{"compound": "hydroxylated α-Al2O3(0001), with 15.3 bridging OH per nm²", "system": "reaction O-MoCl4* + H2O → O-MoCl3(OH)* + HCl (co-reactant's ligand exchange; following O-H* + MoCl5 → O-MoCl4* + HCl; the grafted Mo is bonded to one O of the surface), 1.37 nm² cell", "method": "rev-vdW-DF2//r2SCAN+rVV10", "remark": "not checked against measurements", "energy of adsorption before reaction, with negative values for bound states [eV]": -0.69, "ΔE_rxn from the separated reactants to the separated products [eV]": 0.26, "E(adsorbed products) − E(separated reactants), before desorption [eV]": -0.27, "product desorption energy [eV]": 0.53}
{"compound": "amorphous HfO2 surface with an OH density of 6.7 nm⁻²", "system": "reaction O-H* + AlMe2(OiPr) → O-AlMe(OiPr)* + CH4 (first ligand exchange), surface supercell of 1.19 nm²", "method": "r2SCAN+rVV10", "remark": "not checked against measurements; one patch of a glass that a learned potential made", "energy of adsorption before reaction, with negative values for bound states [eV]": -2.55, "ΔE_rxn from the separated reactants to the separated products [eV]": -3.24, "reaction energy ΔE, separated reactants → separated products, at the most favorable site found [eV]": -3.91, "E(adsorbed products) − E(separated reactants), before desorption [eV]": -3.54, "product desorption energy [eV]": 0.30}
{"compound": "Si0.5Ge0.5(100)-(2×1), with one H on each dimer atom", "system": "etch step (*Ge)2(*SiH)GeH + H2O(g) → (*Ge)2GeH(OH) + *SiH2 (H2O breaking the Ge-Si dimer bond), 1.22 nm² cell", "method": "r2SCAN+rVV10", "remark": "not checked against measurements; one random arrangement of the alloy", "energy of adsorption before the reaction step (negative if bound) [eV]": -0.25, "energy change from the separated reactants to the product [eV]": -0.09}
{"compound": "H-terminated Si(111) (one H per surface Si atom)", "system": "etch step (*Si)SiHCl2 + HF(g) → *SiH + SiHCl2F(g) (HF breaking the last Si-Si back bond), in-plane cell area of 1.15 nm²", "method": "r2SCAN+rVV10", "remark": "not checked against measurements", "energy change on adsorption of the intact reactant (negative if bound) [eV]": -0.23, "ΔE (separated reactants → separated products) [eV]": -1.13, "reaction energy ΔE_r (free reactants to adsorbed products, desorption excluded) [eV]": -1.33, "desorption energy of the gas-phase product [eV]": 0.20}